First-principles data

compound & symmetry & system & functional & remark & result \\
\hline
Mg2ZrTi & P4mm & (110) surface, 6.3 Å film & HSE & - & density of states N(E) averaged over approximately E$_{F}$ ± 0.2 eV 0.892 states/eV per atom \\
In3As2Sb & Cmc21 & (110) surface, 8.6 Å film & HSE & doubtful: it includes the strain energy of another functional's geometry & specific surface energy 0.4 J/m2 \\
uranium tungsten carbide UWC$_{2}$ & Pnma & (001) face, 11.0 Å thick & LDA+SOC & doubtful: it includes the strain energy of another functional's geometry & specific surface energy 3.5 J/m2 \\
manganese osmium silicide Mn$_{4}$OsSi & P2/m & - & r2SCAN+rVV10 & - & density of states N(E) averaged over approximately E$_{F}$ ± 0.4 eV 0.730 states/eV per atom; spin polarisation of the electronic states near the Fermi level -2.23 %; largest single-site spin moment (m$_{max}$) 3.311 μ_B \\
indium aluminum arsenide InAl$_{2}$As$_{3}$ & Pmn2$_{1}$ & (100) face, 8.2 Å thick & MS0 & doubtful: it includes the strain energy of another functional's geometry & specific surface energy 0.7 J/m2 \\
FrRbMnF6 & F-43m & (110) surface, 6.3 Å film & GGA-PBEsol & - & E$_{vac}$ − E$_{VBM}$ 6.6 eV \\
La2Rh4AgSb3 & P-4m2 & neutral La vacancy, 30-atom cell, from the pure elements & PET-OMAD-S (machine-learned potential) & doubtful: it relaxed to a cell whose proportions differ from the given one's by over 8% & formation energy 4.0 eV \\
cadmium mercury sulfide CdHg$_{2}$S$_{3}$ & I-4m2 & neutral Hg antisite on the S site (next to 4 Hg), 30-atom cell, μ$_{i}$ = μ$_{i}$(pure element) & MS-B86bl & doubtful: it includes the strain energy of another functional's geometry & formation energy 2.1 eV \\
Pb4SnSe5 & C2/m & (100) surface, 6.2 Å film & HSE12 & - & E$_{vac}$ − E$_{VBM}$ 4.8 eV \\
Ta5NbC6 & P-3m1 & - & HSEsol & - & density of states N(E) averaged over approximately E$_{F}$ ± 0.4 eV 0.244 states/eV per atom \\
hafnium niobium nitride HfNb$_{4}$N$_{5}$ & I4/m & - & GGA-PBEsol & - & density of states N(E) averaged over approximately E$_{F}$ ± 0.2 eV 0.311 states/eV per atom; Hill-averaged shear modulus G$_{H}$ 145.4 GPa; isotropic Young's modulus in the Voigt–Reuss–Hill (VRH) scheme 377.5 GPa; elastic tensor component C$_{11}$ 557.2 GPa; elastic tensor component C$_{12}$ 197.1 GPa; elastic tensor component C$_{13}$ 134.4 GPa \\
Pt-Cu-In compound Pt$_{2}$CuIn$_{4}$ & R-3m & (10-11) face, 11.0 Å thick & BEEF-vdW & doubtful: it includes the strain energy of another functional's geometry & specific surface energy 0.7 J/m2 \\
manganese rhodium germanide Mn$_{2}$Rh$_{3}$Ge & - & (010) surface slab, slab thickness of about 13 Å, indexed in the ordered cell, Mn atoms nearest the surface replaced with Re & HSEsol & - & calculated E$_{g}$ 0.0 eV \\
Ta5Nb2Co6 & R-3m & (10-11) surface, 4.2 Å film & HSE & - & magnetic moment 0.4 μB per atom \\
Nd$_{2}$Fe$_{2}$O$_{3}$Se$_{2}$ & I4/mmm & (100) face, 3.9 Å thick & PBEsol+SOC & - & density of states N(E) averaged over approximately E$_{F}$ ± 0.2 eV 0.858 states/eV per atom; largest single-site spin moment (m$_{max}$) 3.214 μ_B; largest absolute orbital contribution to an atom's magnetic moment 1.738 μ_B \\
cadmium zinc mercury telluride Cd$_{4}$ZnHgTe$_{6}$ & P1 & - & HSE & - & atomic volume 34 Å3/atom \\